Computed values

Crystal & Case & Functional & Remark & Result \\
\hline
amorphous In-Ga-Zn-O (In:Ga:Zn = 1:3:2) & Ga atom (bonded to 4 O; 3.22 Å from the defect) at an O vacancy holding one H (charge +1; as H on metal; the missing O was bonded to 1 In, 1 Ga and 2 Zn; nearest metals Ga at 1.8 Å, Zn at 1.9 Å, In at 2.4 Å, Zn at 2.6 Å and Ga at 3.6 Å) & DFT-r2SCAN & such values missed their lab check; a learned potential made the glass & ⁷¹Ga quadrupole coupling constant (C_Q) 14.9 MHz; asymmetry parameter η of the electric field gradient tensor 0.24 \\
amorphous InGaZnO4 & Ga atom (bonded to 4 O; 3.67 Å from the defect) at interstitial H (charge -1; as H on metal; nearest metals Zn at 1.7 Å, In at 1.9 Å, Zn at 2.7 Å, In at 2.9 Å and Ga at 3.3 Å) & HSE06 on r2SCAN geometries & such values missed their lab check; a learned potential made the glass; usually not the lowest form at this charge; includes a lasting rearrangement of the glass & ⁷¹Ga quadrupole coupling constant (C_Q) 25.1 MHz \\
Ga2O3 with an amorphous structure & Ga atom (bonded to 5 O; 3.46 Å from the defect) at interstitial H (charge -1; as H on metal; nearest metals Ga at 1.5 Å, Ga at 2.3 Å, Ga at 3.0 Å, Ga at 3.4 Å and Ga at 3.5 Å) & LAK on r2SCAN geometries & such values missed their lab check; a learned potential made the glass; usually not the lowest form at this charge; includes a lasting rearrangement of the glass & ⁷¹Ga quadrupole coupling constant (C_Q) 13.0 MHz \\
amorphous In-Ga-Zn-O (In:Ga:Zn = 2:2:1) & Ga atom (bonded to 6 O; 2.42 Å from the defect) at interstitial H (charge -1; as a hydroxyl; nearest metals Ga at 2.4 Å, In at 2.4 Å, Zn at 2.5 Å, Zn at 2.7 Å and In at 3.1 Å) & HSE06 on r2SCAN geometries & such values missed their lab check; a learned potential made the glass; metals trap two of the electrons, and in HSE06 such forms are almost never as stable as charge +1; includes a lasting rearrangement of the glass & ⁷¹Ga quadrupole coupling constant (C_Q) 9.5 MHz \\
amorphous In-Ga-Zn-O (In:Ga:Zn = 2:3:1) & Ga atom (bonded to 5 O; 3.56 Å from the defect) at an O vacancy (charge +2; the missing O was bonded to 1 In and 2 Ga; nearest metals In at 2.1 Å, Ga at 2.3 Å, Ga at 2.5 Å, Ga at 2.6 Å and Ga at 3.5 Å) & HSE06 on r2SCAN geometries & such values missed their lab check; a learned potential made the glass & ⁷¹Ga quadrupole coupling constant (C_Q) 14.9 MHz \\
amorphous In-Ga-Zn oxide (In:Ga:Zn = 3:1:1) & Ga atom (bonded to 4 O at 1.83 to 1.89 Å) (the higher in coupling of 2 such), defect-free, quenched sample 1 & r2SCAN with semicore states & such values missed their lab check; a learned potential made the glass & ⁷¹Ga quadrupole coupling constant (C_Q) 24.4 MHz \\
a-Ga-Zn-O (cation ratio Ga:Zn = 1:2) & Ga atom (neighbours O at 1.92, 1.93, 1.95 and 1.97 Å; H at 1.68 Å; nearest metal Zn at 2.96 Å; 1.68 Å from the defect) at an O vacancy holding one H (charge +1; as H on metal; the missing O was bonded to 1 Ga and 3 Zn; nearest metals Ga at 1.8 Å, Zn at 1.9 Å, Zn at 2.4 Å, Zn at 3.0 Å and Zn at 3.2 Å) & HSE06 on r2SCAN geometries & such values missed their lab check; a learned potential made the glass & ⁷¹Ga quadrupole coupling constant (C_Q) 16.4 MHz; asymmetry parameter η of the electric field gradient tensor 0.68 \\
a-In-Ga-O (cation ratio In:Ga = 1:5) & Ga atom (bonded to 4 O at 1.86 to 1.91 Å), melt-quench model no. 1, without defects & r2SCAN with semicore states & such values missed their lab check; a learned potential made the glass & ⁷¹Ga quadrupole coupling constant (C_Q) 13.4 MHz \\
amorphous In-Ga-Zn-O (In:Ga:Zn = 5:1:3) & Ga atom (bonded to 4 O; 3.20 Å from the defect) at an O vacancy (charge 0; the missing O was bonded to 2 In and 2 Zn; nearest metals Zn at 1.7 Å, Zn at 1.8 Å, In at 2.4 Å, In at 2.7 Å and Zn at 2.7 Å) & LAK on r2SCAN geometries & such values missed their lab check; a learned potential made the glass & ⁷¹Ga quadrupole coupling constant (C_Q) 12.5 MHz \\
a-Ga-Zn-O (cation ratio Ga:Zn = 1:1) & Ga atom (bonded to 4 O; 2.25 Å from the defect) at interstitial H (charge -1; as H on metal; nearest metals Zn at 1.6 Å, Zn at 1.9 Å, Ga at 2.2 Å, Ga at 3.0 Å and Ga at 3.1 Å) & LAK on r2SCAN geometries & such values missed their lab check; a learned potential made the glass; usually not the lowest form at this charge; the sign means little, as η is near 1 & ⁷¹Ga quadrupole coupling constant (C_Q) -10.2 MHz \\
amorphous In-Ga-Zn oxide (In:Ga:Zn = 2:1:1) & Ga atom (bonded to 5 O; 3.30 Å from the defect) at interstitial H (charge +1; as a hydroxyl; nearest metals In at 2.5 Å, Ga at 2.7 Å, In at 2.7 Å, In at 2.8 Å and In at 3.1 Å) & DFT-r2SCAN & such values missed their lab check; a learned potential made the glass & ⁷¹Ga quadrupole coupling constant (C_Q) 13.7 MHz; asymmetry parameter η of the electric field gradient tensor 0.64 \\
amorphous In-Ga-Zn-O (In:Ga:Zn = 1:4:1) & Ga atom (neighbours O at 1.82, 1.86 and 1.94 Å; H at 1.56 Å; nearest metal Ga at 3.02 Å; 1.56 Å from the defect) at an O vacancy holding one H (charge +1; as H on metal; the missing O was bonded to 3 Ga; nearest metals Ga at 1.8 Å, Ga at 2.3 Å, Ga at 2.8 Å, Ga at 3.0 Å and Ga at 3.1 Å) & LAK on r2SCAN geometries & such values missed their lab check; a learned potential made the glass; the sign means little, as η is near 1 & ⁷¹Ga quadrupole coupling constant (C_Q) -25.3 MHz; asymmetry parameter η of the electric field gradient tensor 0.93 \\
amorphous In-Ga-Zn-O (In:Ga:Zn = 4:1:1) & Ga atom (bonded to 5 O; 3.75 Å from the defect) at an O vacancy (charge +2; the missing O was bonded to 3 In and 1 Ga; nearest metals Ga at 2.1 Å, In at 2.5 Å, In at 2.5 Å, In at 2.6 Å and Zn at 2.8 Å) & HSE06 on r2SCAN geometries & such values missed their lab check; a learned potential made the glass & ⁷¹Ga quadrupole coupling constant (C_Q) 7.9 MHz \\
amorphous In-Ga-Zn-O (In:Ga:Zn = 1:1:4) & Ga atom (bonded to 4 O at 1.79 to 1.87 Å), melt-quench model no. 1, without defects & HSE06 on r2SCAN geometries & such values missed their lab check; a learned potential made the glass & ⁷¹Ga quadrupole coupling constant (C_Q) -14.3 MHz \\
a-Ga-Zn-O (cation ratio Ga:Zn = 2:1) & Ga atom (bonded to 4 O at 1.78 to 1.88 Å), melt-quench model no. 1, without defects & LAK on r2SCAN geometries & such values missed their lab check; a learned potential made the glass & ⁷¹Ga quadrupole coupling constant (C_Q) -18.4 MHz \\